Computed values

Formula & System & Method & Remark & Result \\
\hline
pristine Rh(111) & band of the in-plane vibration of H bonded to three Rh (the lower in wavenumber of 2 such; 2 modes per cell) at the reacting site after the step H2 → H* + H* (H2 dissociates at a bond to H), cell covering 1.0 square nanometres & r²SCAN+rVV10 & such values missed their lab check in r2SCAN+rVV10; the product may have lower forms & lower end of the band's harmonic frequency range 736 cm⁻¹; maximum harmonic wavenumber among the band's modes 751 cm⁻¹ \\
a-SiO$_{2}$ surface at a coverage of 4.1 OH/nm² & band of the antisymmetric Si-O stretch of OH bonded to Si (mixed with the Si-O stretch of O bonded to Hf and Si; 2 modes per cell) at the reacting site before the step O-H* + (O)2Hf(NEtMe)2* → (O)3Hf(NEtMe)* + HNEtMe (earlier: Hf(NEtMe)4 binds at O-H and loses NEtMe as HNEtMe, then the grafted group loses NEtMe as HNEtMe to another O-H), cell covering 1.5 square nanometres & r²SCAN+rVV10 & such values missed their lab check in r2SCAN+rVV10; one small patch, and a learned potential made the glass & lower end of the band's harmonic frequency range 1019 cm⁻¹; maximum harmonic wavenumber among the band's modes 1028 cm⁻¹ \\
O/Ru(0001) at θ = 1/4 ML, hcp hollow sites, (2×2) & band of the C-C stretch of CH bonded to two C and Ru (the 3rd highest in wavenumber of 3 such; 3 modes per cell) at the reacting site after the step RuCp2 → C10H9Ru* + H* (RuCp2 dissociates at a C-H bond of a ring), cell covering 1.0 square nanometres & r²SCAN+rVV10 & such values missed their lab check in r2SCAN+rVV10; the product may have lower forms & lower end of the band's harmonic frequency range 1095 cm⁻¹; maximum harmonic wavenumber among the band's modes 1124 cm⁻¹ \\
amorphous Si$_{3}$N$_{4}$ surface terminated with 4.3 NH$_{2}$ and 4.3 NH groups per nm² & band of the scissor of NH2 bonded to Si (3 modes per cell) at the reacting site before the step N-H* + Hf(NMe2)4 → N-Hf(NMe2)3* + HNMe2, cell covering 1.2 square nanometres & r²SCAN+rVV10 & such values missed their lab check in r2SCAN+rVV10; one small patch, and a learned potential made the glass & lower end of the band's harmonic frequency range 1530 cm⁻¹; maximum harmonic wavenumber among the band's modes 1568 cm⁻¹; vibrational wavenumber (harmonic, probing field normal to the surface) 1552 cm⁻¹; harmonic frequency for in-plane polarization 1535 cm⁻¹ \\
hydrogen-terminated silicon (100)-(2×1) with one hydrogen atom at each end of every dimer & band of the bend of CH bonded to two C and Hf (mixed with the C-C stretch of CH bonded to two C and Hf; the 4th highest in wavenumber of 6 such; 2 modes per cell) at the reacting site after the step Si-H* + Hf(MeCp)2Me(OMe) → Si-Hf(MeCp)2(OMe)* + CH4, cell covering 1.2 square nanometres & r²SCAN+rVV10 & the product may have lower forms & lower end of the band's harmonic frequency range 951 cm⁻¹; maximum harmonic wavenumber among the band's modes 956 cm⁻¹ \\
pristine Mo(110) & band of the wag of H bonded to Mo and Si (2 modes per cell) at the reacting site after the step SiH2Cl2 → SiH2Cl* + Cl*, cell covering 1.1 square nanometres & r²SCAN+rVV10 & such values missed their lab check in r2SCAN+rVV10; the product may have lower forms & lower end of the band's harmonic frequency range 325 cm⁻¹; maximum harmonic wavenumber among the band's modes 352 cm⁻¹ \\
pristine AlN(10$\bar{1}$0) & band of the antisymmetric Al-N stretch of N bonded to three Al and Si (mixed with the skeletal bend at Al bonded to four N; the higher in wavenumber of 2 such; 2 modes per cell) at the reacting site after the step SiMe3(NMe2) → SiMe3* + NMe2*, cell covering 0.9 square nanometres & r²SCAN+rVV10 & the product may have lower forms & lower end of the band's harmonic frequency range 650 cm⁻¹; maximum harmonic wavenumber among the band's modes 657 cm⁻¹ \\
pristine Ir(111) & band of the symmetric C-H stretch of CH3 bonded to Si (2 modes per cell) at the reacting site after the step SiMe3* → SiMe2* + Me* (earlier: SiMe3(NMe2) dissociates at its bond to NMe2), cell covering 1.0 square nanometres & r²SCAN+rVV10 & such values missed their lab check in r2SCAN+rVV10; the product may have lower forms & lower end of the band's harmonic frequency range 2971 cm⁻¹; maximum harmonic wavenumber among the band's modes 2981 cm⁻¹ \\
pristine GaAs(110) & band of the symmetric C-H stretch of CH3 bonded to N (2 modes per cell) at the reacting site after the step SiMe3(NMe2) → SiMe3* + NMe2*, cell covering 1.4 square nanometres & r²SCAN+rVV10 & the product may have lower forms & lower end of the band's harmonic frequency range 2913 cm⁻¹; maximum harmonic wavenumber among the band's modes 2923 cm⁻¹; vibrational wavenumber (harmonic, probing field normal to the surface) 2922 cm⁻¹; harmonic frequency for in-plane polarization 2917 cm⁻¹ \\
pristine InP(110) & band of the umbrella of CH3 bonded to N (mixed with the antisymmetric deformation of CH3 bonded to Si; 2 modes per cell) at the reacting site after the step SiMe3(NMe2) → SiMe3* + NMe2*, cell covering 1.5 square nanometres & r²SCAN+rVV10 & the product may have lower forms & lower end of the band's harmonic frequency range 1417 cm⁻¹; maximum harmonic wavenumber among the band's modes 1442 cm⁻¹ \\
pristine InAs(110) & band of the C-H stretch of CH3 bonded to N (the higher in wavenumber of 2 such; 2 modes per cell) at the reacting site after the step SiMe3(NMe2) → SiMe3* + NMe2*, cell covering 1.6 square nanometres & r²SCAN+rVV10 & the product may have lower forms & lower end of the band's harmonic frequency range 2935 cm⁻¹; maximum harmonic wavenumber among the band's modes 2954 cm⁻¹; vibrational wavenumber (harmonic, probing field normal to the surface) 2942 cm⁻¹; harmonic frequency for in-plane polarization 2937 cm⁻¹ \\
clean Ge(100)-p(2×2) with buckled dimers & band of the rock of CH3 bonded to N (mixed with the antisymmetric N-C stretch of CH3 bonded to N; the 3rd highest in wavenumber of 3 such; 7 modes per cell) at the reacting site after the step Hf(NMe2)4 → Hf(NMe2)3* + NMe2*, cell covering 1.3 square nanometres & r²SCAN+rVV10 & the product may have lower forms & lower end of the band's harmonic frequency range 1064 cm⁻¹; maximum harmonic wavenumber among the band's modes 1102 cm⁻¹ \\
hydroxylated ($\bar{1}$11)-oriented monoclinic HfO$_{2}$ surface with 2.3 × 10¹⁴ terminal and 2.3 × 10¹⁴ bridging OH per cm² & band of the Mo-Cl stretch of Cl bonded to Mo (mixed with the Hf-O stretch of O bonded to Hf and Mo; Hf-O stretch of OH bonded to two Hf; 2 modes per cell) at the reacting site after the step O-H* + MoO2Cl2 → O-MoO2Cl* + HCl, cell covering 1.3 square nanometres & r²SCAN+rVV10 & such values missed their lab check in r2SCAN+rVV10; the product may have lower forms; less sure, as it couples to atoms that were held & lower end of the band's harmonic frequency range 406 cm⁻¹; maximum harmonic wavenumber among the band's modes 420 cm⁻¹ \\